Simulation summary

Task: estimate the rev-vdW-DF2 result for W4SSe7 (P3m1) (+2.4% biaxial strain in the (0001) plane).
Answer: V/N 21.0 A^3/atom

Task: estimate the DFT-PBEsol result for ordered Li2TiSi0.5Ge0.5O5 (No. 115) (+3.6% (001) biaxial strain).
Answer: out-of-plane strain normal to (001) -5.848 %

Task: estimate the DFT-PBE result for G-phase V6Ni16Si7.
Answer: lattice parameter a 11.04 angstrom
Experimentally, it has a = 11.13 Å (G phase, Mg6Mn23 type).

Task: estimate the DFT-PBEsol result for KAlMo2O8 (potassium aluminium molybdate) (No. 164) (P = 1.5 GPa).
Answer: V/N 15.1 A^3/atom